{"formula": "trigonal V₂N", "sg": "No. 162", "case": "solute Ta atoms, Δμ_i ≤ 0 and vacancy E_f ≥ 0 as the only bounds on the rich limits, no limits from other compounds", "xc": "PBEsol on r2SCAN geometries", "remark": "the same calculation in r2SCAN missed its lab check", "equilibrium E_a for V-vacancy-assisted diffusion from the ground-state site, V-rich [eV]": 5.67, "activation energy for V-vacancy-mediated diffusion at equilibrium under N-rich conditions, referenced to the most stable site [eV]": 3.98}
{"formula": "diamond-cubic Ge", "sg": "Fd-3m", "case": "Nb on Ge's site, neutral, 1 unpaired electron, Nb relaxed off the site, like an interstitial beside a vacancy, 1e20 defects/cm³, 300 K, relaxation-time approximation", "xc": "HSE06 (partly with r2SCAN force constants) + T-matrix and Boltzmann transport", "remark": "the same calculation in r2SCAN missed its lab check; leaves out scattering by the defect's spin or reorientation; rough, as its electronic state depends on the k-points", "phonon frequency at 50% cumulative lattice thermal conductivity [THz]": 0.83, "phonon mean free path at 50% cumulative thermal conductivity [nm]": 1600}
{"formula": "α-cristobalite SiO2(101) with 4.9 single silanols per nm²", "case": "band of the symmetric N-C stretch of CH3 bonded to N (mixed with the torsion of OH bonded to Si; the lower in wavenumber of 2 such; one mode per cell) at the reacting site after the step O-SiMe3* + SiH(NMe2)3 → O-SiH(NMe2)2* + SiMe3(NMe2) (earlier: SiMe3(NMe2) binds at O-H and loses NMe2 as HNMe2), 1.6 nm² cell", "xc": "GGA-PBEsol", "remark": "not checked against measurements; the product may have lower forms", "infrared band strength per cell for out-of-plane polarisation [km/mol]": 38}
{"formula": "clean rutile GeO₂(110)", "case": "ordered monolayer of the sulfonic acid C10H5F17O3S (R-SO3H → RSO3* + H*, R = 1H,1H,2H,2H-perfluorodecyl, H* on a surface anion), 3.74 molecules/nm², 2 per cell", "xc": "rev-vdW-DF2", "remark": "this kind of calculation missed its lab check; sensitive to the slab's thickness", "d_SAM (top uncoated-surface atom to top adsorbate atom, excl. H) [Å]": 15.0}
{"formula": "gas-phase dissociation NbCl5(NMe3)⁺ (in loosely held pieces) → NbCl4(NMe3)⁺ + Cl", "xc": "ωB97M-V//ωB97X-D3(BJ)", "remark": "not checked against measurements", "dissociation energy at 0 K [eV]": 1.63}
{"formula": "Ru diffusion along the coincidence interface between Cu (111) and the (0001) face of β-Si₃N₄", "case": "lattices matched 9:1 by surface cells, in-plane rotation 0°, Si₃N₄ lattice strained to fit by -0.3% and -0.3%", "xc": "r²SCAN", "remark": "this method missed its lab check; an idealized interface", "E_seg relative to the most stable bulk Cu site (negative = bound) [eV]": -0.43}
{"formula": "bixbyite In₂O₃", "sg": "No. 206", "case": "Zn-on-In substitution next to a N-on-O substitution, charge +4, C1 symmetry, local vibrational mode: the 4th highest of 4 found about its light atoms, in a phonon gap", "xc": "r²SCAN", "remark": "its lab check passed, but had no case like this; the defect has a further local mode, which wasn't calculated", "harmonic vibrational wavenumber [cm⁻¹]": 278, "harmonic frequency ω with nitrogen-15 substituted for the defect's nitrogen-14 atom [cm⁻¹]": 277}
{"formula": "the gas-phase dissociation Mg(NHMe)(NEtMe) → Mg(NHMe) + NEtMe", "xc": "PBE0-D3(BJ)//ωB97X-D3(BJ)", "remark": "not checked against measurements", "dissociation energy at 0 K [eV]": 2.74}
{"formula": "Mg-on-Ga substitution close to the Al₂O₃/Al₀.₂₅Ga₀.₇₅N(0001) heterointerface", "case": "interface 1 (Al₂O₃ on Ga-polar Al₀.₂₅Ga₀.₇₅N(0001)), 3.5 Å into the Al₀.₂₅Ga₀.₇₅N", "xc": "r²SCAN", "remark": "one site in one model; the same calculation in HSE06 missed its lab check", "0/-1 trap level above the Al₀.₂₅Ga₀.₇₅N valence band edge [eV]": 0.12}
{"formula": "reaction Rh(acac)(cod)* → Rh(cod)* + acac* on Rh(111) precovered with 5.1 O per nm²", "case": "1.57 nm² cell, acac: acetylacetonate, cod: 1,5-cyclooctadiene", "xc": "r2SCAN+rVV10//rev-vdW-DF2", "remark": "the same calculation in rev-vdW-DF2 missed its lab check on clean surfaces' barriers; DFT didn't follow the whole path; the slab's lower magnetic state isn't used", "energy barrier for the surface reaction from the adsorbed initial state [eV]": 0.38, "E_TS relative to the gas-phase reactant [eV]": -2.30}
{"formula": "AlN, layered hexagonal, buckling suppressed by constraint, cation-site dopants Zn (16.7%) and Si (16.7%)", "case": "lattice-matched in plane to wurtzite (0001), biaxially strained by -2%, one SQS supercell (Al₃₂Zn₈Si₈N₄₈)", "xc": "HSE06 on r2SCAN+rVV10 geometries", "remark": "not checked against measurements", "highest occupied level with respect to that of the wurtzite film, using the anions for alignment [eV]": 0.17, "conduction band offset (this phase's CBM minus the wurtzite film's, aligned on the anions) [eV]": -0.31}
{"formula": "2H-AlN", "case": "N-site vacancy next to an Y-on-Al substitution, charge -1, spin 1, about Cs symmetry, nucleus: N with 4 Al at 1.91 to 1.95 Å and 1 Y at 2.89 Å, 2.89 Å from the atom with the most spin", "xc": "HSE", "remark": "the ground state is unsure", "¹⁴N isotropic hyperfine coupling constant [MHz]": 10.5, "nitrogen-14 anisotropic hyperfine parameter (A∥ − a)/2 [MHz]": 0.91, "¹⁴N nuclear quadrupole coupling constant [MHz]": 0.39, "quadrupolar asymmetry parameter η_Q": 0.03, "Voronoi spin population of the atom [electrons]": 0.057, "l = 0 projected spin population in the atom's PAW sphere [electrons]": 0.007}
{"formula": "monoclinic HfO₂", "case": "Cu interstitial defect next to an Y-on-Hf substitution, charge +1, spin 1/2, about C1 symmetry, nucleus: Cu with 4 O at 1.90 to 1.92 Å and 2 Hf at 2.55 Å, part of the defect and with the most spin", "xc": "DD-PBE0 on HSE06 geometries", "remark": "transition-metal guests' couplings missed their lab check; much of the isotropic part may be the PAW potential's error; the orbital term is left out, and may be large", "⁶³Cu isotropic hyperfine constant [MHz]": -365}
{"formula": "PtAl2", "sg": "Fm-3m", "case": "dissolved Os, rich limits set by the pure elements or spontaneous vacancies, ignoring other compounds", "xc": "PBEsol on r2SCAN geometries", "remark": "the same calculation in r2SCAN missed its lab check", "activation energy for Al-vacancy-mediated diffusion at equilibrium under Pt-rich conditions, referenced to the most stable site [eV]": 2.67, "equilibrium E_a for Al-vacancy-assisted diffusion from the ground-state site, Al-rich [eV]": 7.07}
{"formula": "bare GaN(10-10)", "case": "ordered monolayer of the sulfonic acid C10H5F17O3S (R-SO3H → RSO3* + H*, R = 1H,1H,2H,2H-perfluorodecyl, H* on a surface anion)", "xc": "rev-vdW-DF2", "remark": "this kind of calculation missed its lab check", "grafting density giving the lowest per-molecule energy (of 2.03, 2.43 and 3.04) [molecules/nm²]": 3.04}
{"formula": "H_i near the Al₂O₃/GaAs(001) interface with As termination", "case": "3.5 Å into the amorphous Al2O3 from interface 2, the lower As-terminated (001) face of GaAs against Al2O3, bonded to 1 O at charge +1, bonded to 1 Al at charge -1", "xc": "HSE", "remark": "one site in one model; its depth differs with its charge; this method missed its lab check", "+1/-1 trap level above the GaAs valence band edge [eV]": 0.25, "conduction band minimum of GaAs minus the (+1/-1) charge transition level [eV]": 1.00, "E(+1/-1) − E_V, with E_V of amorphous Al₂O₃ [eV]": 3.94, "E_CBM(a-Al₂O₃) − ε(+1/-1) [eV]": 1.50}